Simulation summary

Formula, Space group, System, Theory, Energy relative to the unstrained cell [meV/atom], "Mean in-plane stress, positive in tension [GPa]"
ordered Si0.25Ge0.75, P3m1, (0001)-plane biaxial strain: -1.5%, GFN1-xTB (tight binding), 5.335, -2.440
Cs2AlGaS4, C2, (001)-plane biaxial strain: -1.2%, PET-OMat-S (machine-learned potential), 0.726, -0.307